{"formula": "CaZn4O5", "sg": "P3m1", "xc": "r²SCAN", "electronic permittivity by r2SCAN": 4.11}
{"formula": "LiNbO3-type lithium metatantalate", "xc": "r²SCAN", "electronic permittivity by r2SCAN": 4.62, "expt.": "electronic permittivity = 4.497 (single crystal, in the basal plane, 300 K, polarized infrared reflectivity)"}
{"formula": "chalcopyrite copper thiogallate", "sg": "I-42d", "xc": "r²SCAN", "electronic permittivity by r2SCAN": 7.42, "expt.": "electronic permittivity = 6.15 (298 K)"}
{"formula": "Na2ZnGeS4", "sg": "I-4", "xc": "r²SCAN", "electronic permittivity by r2SCAN": 4.33}
{"formula": "In2ZrSe3", "sg": "P21/m", "xc": "r²SCAN", "electronic permittivity by r2SCAN": 14.26}